DFT-r2SCAN run on Mg4InGa (space group P4/mmm) finished: mean Bader charge (Mg) = 1.42 e, mean Bader charge (In) = -2.62 e, mean Bader charge (Ga) = -3.05 e